First-principles data

compound  system  method  remark  result
amorphous HfO2 film surface with an areal OH density of 6.7/nm²  reaction O-H* + HfCl4 → O-HfCl3* + HCl at a full inhibitor layer of butylphosphonic acid (bound by BuPO3H2 + OH* → PC4H10O3* + H2O; 3.3 per nm²), 1.19 nm² cell  r2SCAN+rVV10  not checked against measurements; one patch of a glass that a learned potential made  ΔEr for forming the adsorbed products from the non-interacting reactants -0.48 eV; ΔE_rxn (separated reactants → separated products) -0.67 eV
m-ZrO2(-111) hydroxylated with 4.5 bridging OH nm⁻²  reaction O-H* + MoO2Cl2 → O-MoO2Cl* + HCl at a full inhibitor layer of butanal (bound by butanal + H* → C4H9O*; 3.0 per nm²), less one molecule per cell,, 1.33 nm² cell  r2SCAN+rVV10  not checked against measurements; other bonds change too  ΔE_rxn (separated reactants → separated products) -0.84 eV
reaction Al(C2H5)F2(a) → Al(C2H5)F(a) + F(a) on Al-terminated γ-TiAl(110)  -  rev-vdW-DF2  this method puts whole depositions too far uphill  energy change of the surface reaction, each species adsorbed on its own 0.42 eV
the reaction Ir(Me-amd)(CO)2* + H* → Ir(CO)2* + HMe-amd* on Si-terminated IrSi(011) (axes b < a < c)  HMe-amd: N,N'-dimethylacetamidine, Me-amd: N,N'-dimethylacetamidinate  rev-vdW-DF2  this method puts whole depositions too far uphill  energy change of the surface reaction, each species adsorbed on its own -0.64 eV
OH-terminated α-Al2O3(0001) with a bridging-OH coverage of 15.3 per nm²  reaction O-H* + O-AlEt2* → (O)2AlEt* + C2H6 (later ligand exchange; following O-H* + AlEt3 → O-AlEt2* + C2H6; the grafted Al is bonded to one O and one OH of the surface), 1.37 nm² cell  RPBE//r2SCAN+rVV10  not checked against measurements  E_rxn to fully separated products -1.76 eV; reaction energy with products still adsorbed -1.57 eV; desorption energy of the gas-phase product -0.19 eV
NH2/NH-terminated amorphous Si3N4 (4.3 NH2/nm², 4.3 NH/nm²)  reaction N-H* + Ru(dmpd)2 → N-Ru(dmpd)* + Hdmpd (Ru(dmpd)2 = bis(2,4-dimethylpentadienyl)ruthenium) at a full inhibitor layer of acetylacetone (enol) (bound by Hacac + NH2* → C5H7O2* + NH3; 3.4 per nm²), less one molecule per cell,, 1.16 nm² cell  rev-vdW-DF2//r2SCAN+rVV10  not checked against measurements; its edge-sharing tetrahedra may be unusually reactive; one patch of a glass that a learned potential made; the slab has a lower form  ΔEr for forming the adsorbed products from the non-interacting reactants 2.05 eV; ΔE_rxn (separated reactants → separated products) 2.01 eV
bare molybdenum(110)  reaction [C4H9S]* + GaMe3 → Me* + [C4H9S]GaMe2 (GaMe3 = trimethylgallium) at a full inhibitor layer of butanethiol (bound by BuSH → C4H9S* + ½ H2; 5.9 per nm²), 1.54 nm² cell  r2SCAN+rVV10  not checked against measurements; other bonds change too  ΔEr for forming the adsorbed products from the non-interacting reactants 1.73 eV; ΔE_rxn (separated reactants → separated products) 2.86 eV
native oxide of Co metal (wurtzite CoO(0001) model, 5.7 bridging OH groups per nm²)  reaction OH* + AcOH → OAc* + H2O (AcOH = acetic acid), 1.40 nm² cell  HSE06-D3(BJ)//r2SCAN+rVV10  not checked against measurements  ΔEr for forming the adsorbed products from the non-interacting reactants -1.28 eV; ΔE_rxn (separated reactants → separated products) -0.98 eV; E_des of the gaseous product 0.29 eV
SiF2I2(a) → SiFI2(a) + F(a) on the Si-terminated (10-12) face of NbSi2  -  r2SCAN+rVV10//rev-vdW-DF2  not checked against measurements  energy change of the surface reaction, each species adsorbed on its own -0.79 eV
bare copper(111)  reaction Et2S2 → C2H5S* + C2H5S* (Et2S2 = diethyl disulfide), 0.88 nm² cell  RPBE//r2SCAN+rVV10  not checked against measurements  ΔEr for forming the adsorbed products from the non-interacting reactants -0.74 eV
the reaction COOH* → CO* + OH* on Co(0001)  -  optB88-vdW//rev-vdW-DF2  not checked against measurements  energy change of the surface reaction, each species adsorbed on its own -1.07 eV
Ru(0001) surface covered by a quarter monolayer of oxygen on hcp sites in a (2×2) pattern  reaction MoO2Cl2 → MoOCl2* + O*, 1.01 nm² cell  rev-vdW-DF2//r2SCAN+rVV10  not checked against measurements  ΔEr for forming the adsorbed products from the non-interacting reactants -1.58 eV
model SiOCH: methylated a-SiO2, 2.8 Si-CH3 nm⁻², 1.4 OH nm⁻²  reaction O-H* + TiBr4 → O-TiBr3* + HBr, 1.45 nm² cell  rev-vdW-DF2//r2SCAN+rVV10  not checked against measurements; one patch of a glass that a learned potential made; the slab may have a lower form  ΔEr for forming the adsorbed products from the non-interacting reactants -0.46 eV; ΔE_rxn (separated reactants → separated products) -0.17 eV; energy of the separated products relative to the separated reactants, with surface annealing -0.27 eV; E_des of the gaseous product 0.29 eV
pristine TiN(100)  reaction MoF6 → MoF5* + F* at a full inhibitor layer of acetylacetone (enol) (bound by Hacac → C5H7O2* + ½ H2; 3.4 per nm²), less one molecule per cell,, 1.78 nm² cell  optB88-vdW//r2SCAN+rVV10  not checked against measurements; other bonds change too  ΔEr for forming the adsorbed products from the non-interacting reactants -3.94 eV
reaction Al(CH3CH(CH2)CH3)2(CH3O)* → Al(CH3CH(CH2)CH3)(CH3O)* + CH3CH(CH2)CH3* on Al-terminated Al3Ta(110)  -  r2SCAN+rVV10//rev-vdW-DF2  this method puts whole depositions too far uphill; a bond is so stretched that an adsorbate may be little more than its pieces  energy change of the surface reaction, each species adsorbed on its own 0.30 eV
surface reaction Ni(CH2CHCH2)2_ads → Ni(CH2CHCH2)_ads + CH2CHCH2_ads at the Ni/Si-terminated (111) surface of NiSi  -  r2SCAN+rVV10//rev-vdW-DF2  this method puts whole depositions too far uphill  energy change of the surface reaction, each species adsorbed on its own -1.85 eV